Calculated properties

With DD-RSH-CAM, we obtain for a Ni-for-Mg substitution in Mg3CdTe4 (#215) (an ordered alloy) (remark: this method missed its lab check on levels) a PL FWHM (300 K, hole capture, initial charge -1) of 0.25 eV.